First-principles data

formula	case	method	remark	distance from the Al atom to its nearest bonded neighbour, O [Å]	aluminum Bader charge [e]
Al on N's site in a stack of amorphous HfO2 and amorphous SiO2 between TiN(001) electrodes with 1.7 more O per nm²	2.3 Å from the electrode's outer plane at interface 1 (with the amorphous HfO2), at a site bonded to 5 Ti, 8.6×10¹³ per cm²	DFT (r2SCAN)	one site in one model; the defect moves or rebonds away from this site; includes another atom's leaving its site	1.85	2.50
Al substituting for W in an amorphous SiO₂ capacitor with W(110) electrodes and 1.8 additional O atoms per nm²	topmost electrode plane facing the oxide at interface 1, 2 O + 8 W ligands, Ns = 8.8×10¹³ cm⁻²	DFT (r2SCAN)	one site in one model	1.93	1.64
Al on N's site in a stack of amorphous Al2O3 between TiN(001) electrodes with 5.2 more O per nm²	2.1 Å from the electrode's outer plane at interface 1, at a site bonded to 5 Ti, 8.6×10¹³ per cm²	DFT (r2SCAN)	one site in one model; the defect moves or rebonds away from this site; includes another atom's leaving its site	1.89	2.59
Al on Mo's site in a stack of monoclinic HfO2(010) between Mo(110) electrodes	in the electrode's outer plane at interface 1, at a site bonded to 10 Mo + 1 O, 9.4×10¹³ per cm²	DFT (r2SCAN)	one site in one model	1.93	1.15
Al on W's site in a stack of monoclinic HfO2(010) between W(110) electrodes	in the electrode's outer plane at interface 1, at a site bonded to 2 O + 8 W, 9.4×10¹³ per cm²	DFT (r2SCAN)	one site in one model; includes another atom's leaving its site	1.97	1.56